| formula | space group | case | theory | result | experimental value |
|---|---|---|---|---|---|
| monoclinic ordered TiGe0.25Si1.75 | C2 | uniaxial strain ∥ [001]: -1.2% | DFT (PBE) | unit-cell parameter a 4.856 Å; unit cell dimension b 8.309 Å; c-axis lattice parameter 8.502 Å; ρ 4.460 g/cm^3; average nearest-neighbor distance 2.526 Å; min. Ge–1NN distance 2.567 Å | - |
| tetragonal Nb5Ge3 | - | - | DFT (PBE) | unit-cell parameter a 6.701 Å; c-axis lattice parameter 12.06 Å; ρ 8.370 g/cm^3; average nearest-neighbor distance 2.640 Å; min. Ge–1NN distance 2.564 Å; longest Ge–neighbour distance in the first coordination sphere 3.015 Å | a = 10.14, c = 5.15 Å (W5Si3 type, phase composition given as NbGe0.54), density 8.55 g/cm³ (W5Si3 type, X-ray density) |
| B2Te5 | I4/m | - | DFT (PBEsol) | unit-cell parameter a 7.646 Å; c-axis lattice parameter 6.087 Å; ρ 6.155 g/cm^3; average nearest-neighbor distance 2.382 Å | - |
| WMoO6 | P4/mmm | - | DFT (PBE) | unit-cell parameter a 5.412 Å; c-axis lattice parameter 3.827 Å; ρ 5.567 g/cm^3; average nearest-neighbor distance 1.911 Å | - |